Computed values

r²SCAN on HSE06 geometries predicts that the B–N complex (B_Mg–N_O) in rock-salt MgO (charge -1, spin 1/2, about Cs symmetry, nucleus: O with 5 Mg at 1.97 to 2.08 Å, 2.4 Å from the atom with the most spin, mean of 2 alike) (remark: this charge is never the stable one) has a ¹⁷O quadrupolar coupling constant C_Q of 0.80 MHz and a spin density integrated over the atom's Voronoi cell of 0.042 electrons.
PBEsol on r²SCAN geometries predicts that an interstitial Os atom in TiC (Fm-3m) (remark: not checked against measurements) has an Os defect formation energy (reference: elemental bulk Os) of 8.67 eV.
r2SCAN gives RuSi (Pm-3m) (tensile axis [111], superimposed isotropic tension held at 2 GPa, remaining stresses relaxed, with the hydrostatically expanded crystal as the stress and strain reference) (remark: past the first instability in r2SCAN) a minimum acoustic wave modulus ρv_min² (7.5% strain in tension) of 68.6 GPa, a minimum acoustic wave modulus ρv_min² (10% strain in tension) of 58.1 GPa and a minimum acoustic wave modulus ρv_min² (17.5% strain in tension) of 22.6 GPa.
HISS predicts that interstitial hydrogen near the interfaces of SiO2 with the two polar faces of Al0.25Ga0.75N (3.6 Å on the a-SiO2 side of interface 1, Al0.25Ga0.75N(0001) metal face, +1 state bonded to 1 O, -1 state bonded to 1 Si) (remark: one site in one model; one charge is only metastable; the defect moves or rebonds away from this site; not converged with the cell's size; its depth differs with its charge; the same calculation in HSE06 missed its lab check) has an ε(+1/0) − E_VBM, Al0.25Ga0.75N of 4.91 eV.
HSE06 predicts that Al-site Na in wurtzite AlN (P63mc) (total magnetic moment 2 μB for q = +2 and 3 μB for q = +1) (remark: the spin is unsure; may be a broken-symmetry spin state; such values missed their lab check) has a Franck–Condon energy E_FC in final charge state +2, from the ground-state geometry of initial charge state +1 of 0.52 eV, an electron–phonon coupling strength (Huang–Rhys factor) in charge state +2, from the geometry of charge state +1 of 7.5, an effective phonon energy ħΩ in charge state +2, along the +2/+1 configuration coordinate of 55 meV, a Franck–Condon energy E_FC in final charge state +1, from the ground-state geometry of initial charge state +2 of 0.42 eV, an electron–phonon coupling strength (Huang–Rhys factor) in charge state +1, from the geometry of charge state +2 of 6.3 and an effective phonon energy ħΩ in charge state +1, along the +2/+1 configuration coordinate of 48 meV.
rev-vdW-DF2 on r²SCAN+rVV10 geometries predicts that GaS monolayer, free-standing, with one top-side S point vacancy and one Cd atom (remark: not checked against measurements) has an energy barrier for penetration through the sheet from above, measured from the landing site of 2.06 eV and a through-sheet diffusion barrier from below, starting at the landing site of 1.94 eV.
r²SCAN+rVV10 gives the band of the Si-O stretch of OH bonded to Si (mixed with the bend of OH bonded to Si; motion of the slab's own bonds; 7 modes per cell) at the reacting site before the step O-SiMe3* + WF6 → O-WF5* + SiMe3F (earlier: SiMe3(NMe2) binds at O-H and loses NMe2 as HNMe2) on hydroxylated (101) face of α-cristobalite SiO2 with 4.9 OH nm⁻² present as single silanols (1.6 nm² surface cell) an average length of the stretching bonds of 1.631 angstrom, a longitudinal interatomic force constant (Cartesian IFC) of the bond of 26.2 eV/Å² and a proportion of the band due to the named motion of 58 %.
r2SCAN predicts that a Ga atom (bonded to 4 O; to 5 O without the defect; 2.26 Å from the defect) at an O vacancy (charge +2; the missing O was bonded to 1 In and 3 Ga; nearest metals In at 2.0 Å, Ga at 2.3 Å, Ga at 2.3 Å, Ga at 2.6 Å and Ga at 3.4 Å) in amorphous In-Ga-Zn oxide (In:Ga:Zn = 1:2:1) (remark: such values missed their lab check; a learned potential made the glass; includes a lasting rearrangement of the glass) has a ⁷¹Ga quadrupolar coupling constant C_Q of 16.4 MHz and an EFG asymmetry parameter η of 0.41.